Computed values

Mn on free-standing 1L h-BN with a V_B under +2% biaxial strain (tensile), at its landing site by r2SCAN+rVV10 → Bader charge of Mn 1.43 e, Hirshfeld moment of Mn 3.62 μB, net spin moment 4 μB, shortest Mn-N distance 1.80 Å